Calculated properties

Compound	Space group	System	Functional	Relaxation volume change ΔV_rel on pairing [Å^3]	Largest displacement among the host lattice atoms [Å]	Partial charge on copper from Bader analysis [e]	Shortest Cu-Ru interatomic distance [Å]	Offset Δr(Cu) from the lattice site [Å]	Partial charge on oxygen from Bader analysis [e]
Ru	P63/mmc	Cu-O pair (Cu on Ru's site and interstitial O), 96-site supercell, 1.86 Å apart, sharing no host neighbours, O beside 3 Ru	r2SCAN	-0.9	0.30	0.26	2.49	0.32	-0.97